Task: estimate the r2SCAN meta-GGA result for orthorhombic ZnScCrS₄ in Imma.
Answer: NN Zn–S separation 2.32 Å, NN Cr–S separation 2.43 Å and NN Sc–S separation 2.54 Å

Q: What does r2SCAN+U give for rutile NiF2 in P42/mnm?
A: The NN Ni–F separation is 2.00 Å.

Task: estimate the r2SCAN+U result for FeVO4·H2O in P-1.
Answer: NN O–H separation 0.97 Å, NN V–O separation 1.67 Å and NN Fe–O separation 1.95 Å

Task: estimate the r2SCAN meta-GGA result for Ti3TaC4 in Pm-3m.
Answer: NN Ta–C separation 2.18 Å and NN Ti–C separation 2.18 Å